DFT results

1. free-standing HfO2 slab (parent phase: tetragonal P42/nmc, orientation: (110), cation layers: 6), indexed with a = 3.6 Å, b = 3.6 Å, c = 5.2 Å, coverage of 1 H2O per 26 Å² on each surface: r2SCAN+rVV10 (remark: not checked against measurements; it may have no barrier to the lower form; sensitive to the arrangement of H; only metastable) mean bond distance from O to its 2 nearest-neighbor cations at the surface where the vacuum level is lower 2.01 Å, mean net Bader charge of O with 2 nearest-neighbor cations at the face with the lower E_vac -1.26 e, mean bond distance from O to its 3 nearest-neighbor cations at the surface where the vacuum level is lower 2.12 Å, mean net Bader charge of O with 3 nearest-neighbor cations at the face with the lower E_vac -1.34 e, average bond length d of OH with 2 cation neighbors on the lower-vacuum-level side 2.17 Å, average net Bader charge of OH with 2 cation neighbors at the lower-vacuum-level surface -0.68 e
2. amorphous InGaZnO4 with 6.9 OH per nm², reaction O-H* + O-Zr(NEtMe)3* → (O)2Zr(NEtMe)2* + HNEtMe (later ligand exchange; following O-H* + Zr(NEtMe)4 → O-Zr(NEtMe)3* + HNEtMe; the grafted Zr is bonded to one O and one OH of the surface), 1.16 nm² cell: HSE06-D3(BJ)//r2SCAN+rVV10 (remark: r2SCAN+rVV10 missed its lab check on barriers; a higher saddle may lie on the way; may be largely strain; one patch of a glass that a learned potential made; the saddle covers only a later part of the step; the saddle may be that of another motion) activation energy relative to the initial point of the path 0.13 eV
3. AlIn3As4 (P-43m), point defect Co(i), chemically ordered alloy: HSE06 closest cobalt–arsenic distance, charge state +2 2.52 Å, closest cobalt–arsenic distance, charge state +1 2.54 Å
4. Mo/o-Hf0.5Zr0.5O2/Mo stack in short circuit ((001)-oriented Pca2_1 film, (110)-oriented metal), 8 cation planes thick, ordered alloy, bcc Mo strained to fit the film, abrupt single-domain model, polarization counted from cubic fluorite, with Ta in place of all the outermost cations and 1/2 O added for each outermost cation at its top interface, polarized toward the top interface, planes counted from the interface that the polarization points away from: r2SCAN+rVV10 (remark: not checked against measurements) average cation Bader charge in cation layer 7 2.66 e, average cation Bader charge in cation layer 8 2.42 e
5. vacuum-separated ZrO2 (101) slab containing 8 cation planes and constructed from the non-centrosymmetric orthorhombic structure (space group Pca2_1), polar axis c, with 1 × (O²⁻ added on the positive face and O²⁻ taken off on the negative face) per 37 Å² cell: r2SCAN+rVV10 (remark: not checked against measurements) effective co-ordination number of cation layer 1, counting inwards from the face with positive bound polarisation charge 4.4, effective co-ordination number of cation layer 2, counting inwards from the face with positive bound polarisation charge 6.2, effective co-ordination number of cation layer 3, counting inwards from the face with positive bound polarisation charge 7.0, effective co-ordination number of cation layer 4, counting inwards from the face with positive bound polarisation charge 7.1, effective co-ordination number of cation layer 5, counting inwards from the face with positive bound polarisation charge 6.6, effective co-ordination number of cation layer 6, counting inwards from the face with positive bound polarisation charge 6.5
6. Ru at the Σ13 (510)[001] symmetric tilt grain boundary in bcc Mo, one solute atom per 0.76 nm²: r2SCAN (remark: not checked against measurements) free-surface segregation energy, ΔE_seg^FS, relative to substitutional solute in bulk Mo, for the lowest-energy site on either fracture surface (negative = segregation favored) -1.22 eV
7. NiAl (110), bare, reaction [C6H6N]* + Hf(NMe2)4 → NMe2* + [C6H6N]Hf(NMe2)3 (Hf(NMe2)4 = tetrakis(dimethylamido)hafnium) at a full inhibitor layer of aniline (bound by aniline → C6H6N* + ½ H2; 4.3 per nm²), less one molecule per cell,, lateral cell area 0.92 nm², under 10 Pa of gas: transition-state theory on optB88-vdW//r2SCAN+rVV10 (remark: not checked against measurements; crowded by its periodic images; from a constrained structure, not a true saddle; with estimated vibrations) log10 of the first-order rate constant for reaction of the adsorbed species, in s⁻¹, at 250 °C -9.0
8. gas-phase DEA reaction SnH(CF3) + e⁻ → Sn(CF3) + H⁻: ωB97M-V//ωB97X-D3(BJ) (remark: not checked against measurements) E_th (thermochemical, 0 K) 1.83 eV
9. Rh (Fm-3m), Ru diffusion by exchange with a vacancy, replacing rhodium, with a rhodium-site vacancy as its partner: r2SCAN Q_Bader(Ru), lowest-energy state 0.23 e, Ru magnetic moment in the lowest-energy configuration 0.0 μB, ΔV_rel (ground state) -5.2 Å3, shortest Ru–Rh interatomic distance in the most stable configuration 2.66 Å
10. a-Si3N4 with 4.3 NH2/nm² and 4.3 NH/nm², reaction N-H* + BuCCH → N-(BuCCH·H)* (BuCCH = 1-hexyne), lateral cell area 1.16 nm², under 10 Pa of gas: transition-state theory on ωB97M-V//r2SCAN+rVV10 (remark: r2SCAN+rVV10 missed its lab check on sticking probabilities; its edge-sharing tetrahedra may be unusually reactive; one patch of a glass that a learned potential made; the slab has a lower form; with estimated vibrations) Arrhenius activation energy at 250 °C, relative to the adsorbed state 1.93 eV, log10 of the first-order rate constant for reaction of the adsorbed species, in s⁻¹, at 250 °C -7.1, lg(k_rev/s⁻¹), T = 250 °C -15.5, log10 of the probability of reaction per gas-surface collision at 250 °C -17.2
11. gas-phase Rh(NH2)2 fragmentation yielding Rh(NH2) and NH2: B2GP-PLYP-D3(BJ)//ωB97X-D3(BJ) (remark: not checked against measurements) bond cleavage energy at 0 K 2.93 eV
12. F on O's site in amorphous In-Ga oxide (In:Ga = 2:1), at an O site originally bonded to Ga at 1.85 Å, In at 2.07 Å, In at 2.11 Å, Fermi level at the conduction band minimum, against ½F2 and ½O2: HSE06 (remark: a learned potential made the glass; not checked against measurements; one site in one model; may include the glass's own relaxation) formation energy of the defect in the +1 charge state -0.85 eV, formation energy of the defect in the -1 charge state 1.47 eV